* NbC in Fm-3m, No. 225, vacancy-assisted Mn migration, on C's site, paired with a vacancy of C: RPBE on r2SCAN geometries (remark: not checked against measurements; the ideal crystal is unstable in this method) binding energy of the solute–vacancy pair (positive values mean binding) 0.36 eV
* NbN in P-6m2, No. 187, vacancy-assisted Ta migration, on Nb's site, paired with a vacancy of Nb: r2SCAN meta-GGA (remark: not checked against measurements) binding energy of the solute–vacancy pair (positive values mean binding) 0.02 eV
* TiSi2 in Cmcm, No. 63, vacancy-assisted Sb migration, on Si's site, paired with a vacancy of Si, axes a < c < b: r2SCAN meta-GGA (remark: not checked against measurements) binding energy of the solute–vacancy pair (positive values mean binding) 0.77 eV
* HfB2 in P6/mmm, No. 191, vacancy-assisted Ag migration, on Hf's site, paired with a vacancy of Hf: optB86b-vdW on r2SCAN geometries (remark: not checked against measurements; may not be converged with the cell's size) binding energy of the solute–vacancy pair (positive values mean binding) -0.04 eV
* Ni2Al3 in P-3m1, No. 164, vacancy-assisted Co migration, on Al's site, paired with a vacancy of Al: RPBE on r2SCAN geometries (remark: not checked against measurements; the host rearranges differently round the pair and the lone vacancy; in the lowest pair an atom of Ni has filled the Al vacancy and left its own site empty) binding energy of the solute–vacancy pair (positive values mean binding) 0.26 eV
* ZrSi2 in Cmcm, No. 63, vacancy-assisted Ir migration, on Si's site, paired with a vacancy of Si, axes c < a < b: r2SCAN meta-GGA (remark: not checked against measurements) binding energy of the solute–vacancy pair (positive values mean binding) -0.28 eV
* WC in P-6m2, Be migration by the vacancy mechanism, on W's site, paired with a vacancy of W: RPBE on r2SCAN geometries (remark: not checked against measurements; may not be converged with the cell's size; the host rearranges differently round the pair and the lone vacancy) binding energy of the solute–vacancy pair (positive values mean binding) 1.05 eV
* CoSi2 in Fm-3m, No. 225, vacancy-assisted Ca migration, on Si's site, paired with a vacancy of Si: r2SCAN meta-GGA (remark: not checked against measurements; the host rearranges differently round the pair and the lone vacancy) binding energy of the solute–vacancy pair (positive values mean binding) 3.37 eV
* TaSi2 in P6222, No. 180, vacancy-assisted Cd migration, on Si's site, paired with a vacancy of Si: optB86b-vdW on r2SCAN geometries (remark: not checked against measurements) binding energy of the solute–vacancy pair (positive values mean binding) 0.13 eV
* ScAl in Pm-3m, No. 221, vacancy-assisted Na migration, on Al's site, paired with a vacancy of Al: optB86b-vdW on r2SCAN geometries (remark: not checked against measurements) binding energy of the solute–vacancy pair (positive values mean binding) -0.03 eV
* Mo3Si in Pm-3n, No. 223, vacancy-assisted Ga migration, on Mo's site, paired with a vacancy of Mo: optB86b-vdW on r2SCAN geometries (remark: not checked against measurements) binding energy of the solute–vacancy pair (positive values mean binding) 0.69 eV
* RhSi in Pnma, K migration by the vacancy mechanism, on Si's site, paired with a vacancy of Si, axes b < a < c: r2SCAN meta-GGA (remark: not checked against measurements; the host rearranges differently round the pair and the lone vacancy) binding energy of the solute–vacancy pair (positive values mean binding) 1.60 eV
* TaC in Fm-3m, Bi migration by the vacancy mechanism, on C's site, paired with a vacancy of C: PBEsol on r2SCAN geometries (remark: not checked against measurements; may not be converged with the cell's size) binding energy of the solute–vacancy pair (positive values mean binding) 0.47 eV
* WSi2 in I4/mmm, No. 139, vacancy-assisted Hf migration, on W's site, paired with a vacancy of W: PBEsol on r2SCAN geometries (remark: not checked against measurements; may not be converged with the cell's size) binding energy of the solute–vacancy pair (positive values mean binding) 0.07 eV
* MoN in Pnma, No. 62, vacancy-assisted Ge migration, on Mo's site, paired with a vacancy of Mo, axes b < c < a: RPBE on r2SCAN geometries (remark: not checked against measurements; the perfect host can distort, which makes this less sure; a structure wasn't relaxed in its final electronic state) binding energy of the solute–vacancy pair (positive values mean binding) 0.84 eV
* TiTaN2 in I41/amd, No. 141, vacancy-mediated Pt diffusion on the N sublattice, an ordered alloy: PBEsol on r2SCAN geometries (remark: not checked against measurements) binding energy of the solute–vacancy pair (positive values mean binding) 0.69 eV
* Ta2N in P-31m, No. 162, vacancy-assisted Y migration, on Ta's site, paired with a vacancy of Ta: RPBE on r2SCAN geometries (remark: not checked against measurements) binding energy of the solute–vacancy pair (positive values mean binding) 0.07 eV
* Ru2Al3 in I4/mmm, No. 139, vacancy-assisted Re migration, on Ru's site, paired with a vacancy of Ru: RPBE on r2SCAN geometries (remark: not checked against measurements) binding energy of the solute–vacancy pair (positive values mean binding) 0.28 eV
* TiB2 in P6/mmm, No. 191, vacancy-assisted Hf migration, on Ti's site, paired with a vacancy of Ti: optB86b-vdW on r2SCAN geometries (remark: not checked against measurements; may not be converged with the cell's size) binding energy of the solute–vacancy pair (positive values mean binding) 0.04 eV
* PtAl2 in Fm-3m, No. 225, vacancy-assisted Fe migration, on Al's site, paired with a vacancy of Al: optB86b-vdW on r2SCAN geometries (remark: not checked against measurements) binding energy of the solute–vacancy pair (positive values mean binding) -0.02 eV
* RuTi in Pm-3m, No. 221, vacancy-assisted Ca migration, on Ti's site, paired with a vacancy of Ti: r2SCAN meta-GGA (remark: not checked against measurements; may not be converged with the cell's size) binding energy of the solute–vacancy pair (positive values mean binding) 0.03 eV
* MoP in P-6m2, No. 187, vacancy-assisted Fe migration, on P's site, paired with a vacancy of P: optB86b-vdW on r2SCAN geometries (remark: not checked against measurements) binding energy of the solute–vacancy pair (positive values mean binding) 0.01 eV
* CuAl2 in I4/mcm, No. 140, vacancy-assisted Re migration, on Al's site, paired with a vacancy of Al: RPBE on r2SCAN geometries (remark: not checked against measurements) binding energy of the solute–vacancy pair (positive values mean binding) 0.18 eV
* Pd2Si in P-62m, Ta migration by the vacancy mechanism, on Pd's site, paired with a vacancy of Pd: PBEsol on r2SCAN geometries (remark: not checked against measurements) binding energy of the solute–vacancy pair (positive values mean binding) 0.14 eV